According to rev-vdW-DF2, the surface reaction SiH3F_ads → SiH2F_ads + H_ads on single-crystal Mo(110) (remark: it probably has a faster way to split) has a silicon-hydrogen distance in the activated complex (bond being broken) of 1.87 Å, an absolute value of the transition-state imaginary frequency, frozen slab of 204 cm-1, a net adsorbate charge at the transition state from Bader analysis of -0.73 e and a ΔZPE‡ (forward) of -0.03 eV.
At the rev-vdW-DF2 level, the reaction SiH3I* → SiH2I* + H* on Si-terminated NiSi2(111) shows a silicon-hydrogen distance in the activated complex (bond being broken) of 1.69 Å, an absolute value of the transition-state imaginary frequency, frozen slab of 456 cm-1, a net adsorbate charge at the transition state from Bader analysis of -0.20 e and a ΔZPE‡ (forward) of -0.11 eV.
At the rev-vdW-DF2 level, the reaction SiH3N(CH3)2* → SiH2N(CH3)2* + H* on Si-terminated tetragonal MoSi2(112) (remark: the saddle has no imaginary mode on a rigid slab) shows a silicon-hydrogen distance in the activated complex (bond being broken) of 1.68 Å, a net adsorbate charge at the transition state from Bader analysis of -0.49 e and a ΔZPE‡ (forward) of -0.08 eV.
At the rev-vdW-DF2 level, H atom transfer from adsorbed SiHN(CH3)2 to the Si-terminated CoSi2(111) surface, leaving SiN(CH3)2* shows a silicon-hydrogen distance in the activated complex (bond being broken) of 2.28 Å, an absolute value of the transition-state imaginary frequency, frozen slab of 220 cm-1, a net adsorbate charge at the transition state from Bader analysis of -0.64 e and a ΔZPE‡ (forward) of -0.08 eV.
According to rev-vdW-DF2, the decomposition of chemisorbed or physisorbed SiH3Cl to surface-bound SiH2Cl and H on Ni/Si-terminated NiSi(111) (remark: the saddle is mainly another motion than the bond's breaking) has a silicon-hydrogen distance in the activated complex (bond being broken) of 1.50 Å, an absolute value of the transition-state imaginary frequency, frozen slab of 52 cm-1, a net adsorbate charge at the transition state from Bader analysis of -0.02 e and a ΔZPE‡ (forward) of -0.01 eV.
According to rev-vdW-DF2, H atom transfer from adsorbed SiH3CH3 to the Si-terminated TaSi2(10-12) surface, leaving SiH2CH3* (remark: a reactant or product has no intact minimum) has a silicon-hydrogen distance in the activated complex (bond being broken) of 2.06 Å, an absolute value of the transition-state imaginary frequency, frozen slab of 487 cm-1 and a net adsorbate charge at the transition state from Bader analysis of -0.57 e.
According to rev-vdW-DF2, SiH2OCH(CH3)2* dissociation into SiHOCH(CH3)2* and H* on the Si-terminated C49-TiSi2(021) surface (a < c < b) has a silicon-hydrogen distance in the activated complex (bond being broken) of 2.23 Å, an absolute value of the transition-state imaginary frequency, frozen slab of 64 cm-1, a net adsorbate charge at the transition state from Bader analysis of -0.52 e and a ΔZPE‡ (forward) of -0.07 eV.
At the rev-vdW-DF2 level, dissociation of adsorbed SiH2Cl2 into adsorbed SiHCl2 and an adsorbed H atom on Si-terminated IrSi(011) (axes b < a < c) shows a silicon-hydrogen distance in the activated complex (bond being broken) of 1.57 Å, an absolute value of the transition-state imaginary frequency, frozen slab of 91 cm-1, a net adsorbate charge at the transition state from Bader analysis of -0.01 e and a ΔZPE‡ (forward) of -0.02 eV.